Computed values

When cubic pyrochlore Ca2O7Ta2 (+2% isotropic strain within the (001) plane) is calculated with PET-OMAD-S (machine-learned potential), the strain energy Es is 9.009 meV atom⁻¹ and the average in-plane stress (σxx + σyy)/2 (tensile > 0) is 5.505 GPa.
When GaPd2Sc3Zn3 (P-6) is calculated with PBEsol+D3(BJ)-ATM (remark: doubtful), the density of states N(E) averaged over approximately EF ± 0.2 eV is 0.609 states/eV per atom.
When GaIn3S4Te2 (Cm) (at a pressure of 3 GPa) is calculated with PET-OMat-S (machine-learned potential), the mean atomic volume is 27.2 Å3/atom.
When AgCuInTe3 (Cm) is calculated with MACE-MPA-0 (machine-learned potential), the mean atomic volume is 31.8 Å3/atom.
We ran DFT (PBEsol) on Al3Cu3NbNi3Ti2 (Imm2) (at a pressure of 5 GPa) and found that its density of states N(E) averaged over approximately EF ± 0.4 eV is 0.374 states/eV per atom.
When C10H8N2 (P21/c) (at a pressure of 4.5 GPa) is calculated with HSE06+D3, the longest N–X distance (X = first-shell neighbor) is 1.167 Å and the volume change is -20.35 %.
When Tl2RbAsF6 (Fm-3m) is calculated with LAK, the E_form is -2.29 eV per atom.
When C3Ta2V2 (R3m) is calculated with r2SCAN meta-GGA, the E_form is -0.57 eV per atom.
We ran rVV10 on C6H4ClAs3 (P-1) and found that its mean atomic volume is 14.9 Å3/atom.
When Pd2Au8InSn (P-1) is calculated with DFT (PBEsol), the mean atomic volume is 17.2 Å3/atom.
When Co5Fe3Mn2 (P4/mmm) is calculated with MEAM (force field), the mean atomic volume is 11.5 Å3/atom.
We ran MACE-MPA-0 (machine-learned potential) on Li2O4U (Cmmm) (remark: doubtful: it relaxed to a cell whose proportions differ from the given one's by over 8%) and found that its Voigt–Reuss–Hill shear modulus is 17.82 GPa, its E_VRH is 47.28 GPa, its ν (Hill average) is 0.326, its longitudinal acoustic velocity (polycrystalline average) is 3.515 km/s, its speed of sound (shear waves, polycrystal) is 1.785 km/s and its θD^el is 250.8 K.
When LiNbRuSi (F-43m) is calculated with PET-OMat-S (machine-learned potential), the Voigt–Reuss–Hill shear modulus is 93.64 GPa, the E_VRH is 238.4 GPa, the C11 is 258.2 GPa, the C12 is 133.3 GPa, the C44 is 122.9 GPa and the ν (Hill average) is 0.273.
We ran PET-OMAD-S (machine-learned potential) on a sheet of ZnCl2 (-0.75% biaxial strain in its plane) (remark: without LO-TO splitting) and found that its maximum zone-center phonon frequency (no LO-TO splitting) is 272 cm^-1.
We ran r2SCAN meta-GGA on Al8Ta (I4/mmm) and found that its mass density is 4.569 g/cm³, its average distance from each atom to its closest neighbor is 2.783 Å, its a-axis lattice constant is 8.683 Å, its unit-cell parameter c is 3.826 Å and its avg. NN distance at the Ta site (12 neighbors) is 2.809 Å.
We ran DFT (PBEsol) on ordered Mg0.25Zn0.75O (Cm) (remark: doubtful) and found that its εs is 8.7.